Simulation summary

formula, space group, case, method, remark, result, experimental value
Pb3SnS4, Pmm2, uniaxial strain ∥ [010]: +2.4%, rev-vdW-DF2, -, volume 26 Å³ per atom, -
Ca5In4Sn, P4/mmm, -, r2SCAN+SOC, -, density of states within about 0.2 eV of the Fermi level 0.444 states/eV per atom, -
GaCoF6, R-3, uniaxial strain ∥ [0001]: +1.5%, r2SCAN, "doubtful: the run may have ended in a false, metastable or unconverged electronic or spin state", theoretical band gap 0.0 eV, -
YCsO2, P63/mmc, -, HSE06, -, onset of strong absorption (10 per μm) 4.788 eV; reflectance at 589 nm 8.982 %; refractive index at 589 nm 1.856; extinction coefficient at 589 nm 0.000; refractive index at 193 nm 2.097; extinction coefficient at 193 nm 0.431, -
C6H12N2S4, P-1, -, HISS, doubtful, electron effective mass 0.62 electron masses, -
Al3GaO4, C2, "+2% biaxial strain in the (001) plane, other dimensions held", HSE12, -, theoretical band gap 3.6 eV, -
NaMoTl2F6, Fm-3m, -, MS1, -, magnetic moment 0.3 μB per atom, -
Mg4SiGe3P2As6, P1, uniaxial strain ∥ [001]: -1.5%, PBEsol, -, "hole mass (harmonic mean over directions) 0.207 m_e; energy relative to the unstrained cell 1.094 meV/atom; uniaxial stress, positive in tension -0.984 GPa", -
Hf2ZrSn2Se10, P-3m1, (0001)-plane biaxial strain: -1%, PET-MAD-S 1.6+D3(BJ) (machine-learned potential), -, "energy relative to the unstrained cell 2.131 meV/atom; mean in-plane stress, positive in tension -1.364 GPa", -
Ru3Ge, Pm-3m, -, HSE06, -, elastic constant C44 56.30 GPa; largest spin moment on one atom 1.337 μB; Poisson's ratio (Hill average) 0.426; longitudinal speed of sound in a polycrystal 5.099 km/s; transverse speed of sound in a polycrystal 1.830 km/s; elastic Debye temperature 256.2 K, -
InAlBAs3, P3m1, "P3m1 ordering, 33% unlike pairs", r2SCAN, -, theoretical band gap 0.0 eV, -
Au5Al, P4/mmm, (001)-plane biaxial strain: +1.6%, r2SCAN+D3(BJ), -, density of states within about 0.2 eV of the Fermi level 0.289 states/eV per atom, -
HfZrSe2Te2, Cm, -, vdW-DF-cx, -, theoretical band gap 0.0 eV, -
RbKMoCl4Br2, C2, "under uniaxial strain of +2.4% in the [001] direction, other dimensions fixed", PBEsol+DMFT, -, largest lasting moment of a d shell in the paramagnet 1.867 μB; largest instantaneous moment of a d shell 2.279 μB, -
Pd5Cu3, P4/mmm, -, GAM, -, density of states within about 0.2 eV of the Fermi level 1.030 states/eV per atom, -
RhNi7, Fm-3m, (001)-plane biaxial strain: -0.8%, PBEsol, -, "energy relative to the unstrained cell 1.394 meV/atom; mean in-plane stress, positive in tension -2.391 GPa", -
Fe2RhMn3Ni2, R3m, -, PET-OMat-S (machine-learned potential), -, formation energy 0.0 eV per atom, -
cesium nitrite (CsNO2), P3121, -, SevenNet-0 (machine-learned potential), -, formation energy -1.0 eV per atom, CsNO2 (Pm-3m): formation enthalpy = -369.45 kJ/mol (298.15 K)
Cd2Zn2TeS3, Cm, -, HSE06, -, density 4.852 g/cm³; mean distance to the nearest neighbour 2.430 Å; lattice constant a 13.66 Å; lattice constant b 4.129 Å; lattice constant c 7.140 Å; β of the conventional cell 100.2 °, -
OsO2F4, P61, (0001)-plane biaxial strain: +1.5%, LDA, -, volume 12 Å³ per atom, -
V2Cu, Fmmm, +2.4% biaxial strain in the (001) plane, WC, -, "mean Fermi velocity 3.197 10⁵ m/s; energy relative to the unstrained cell 11.68 meV/atom; mean in-plane stress, positive in tension 5.784 GPa", -
Ba2BiO3F, P4/nmm, -, r2SCAN, -, hole mass (harmonic mean over directions) 0.267 m_e, -
B1 magnesium sulfide, -, -, HSE06, -, theoretical band gap 3.8 eV, -
Ag2CuF4, Cmce, (001)-plane biaxial strain: +1%, r2SCAN, -, magnetic moment 0.1 μB per atom, -